DFT results

formula & space group & system & method & calculated energy gap [eV] \\
\hline
InSr2NaI2Br4 & P1 & at p = 2 GPa & DD-r2SCANH & 4.64 \\
Sn3Ge2Si3 & Cm & - & HSEsol & 0.52 \\